First-principles data

reduced-density amorphous InGaZnO4 (ρ = 5.53 g cm⁻³), Zn atom (bonded to 4 O at 1.93 to 2.10 Å), pristine structure from quench run 3 | r2SCAN with semicore states (remark: such values missed their lab check; a learned potential made the glass) | ⁶⁷Zn quadrupole coupling constant (C_Q): 22.0 MHz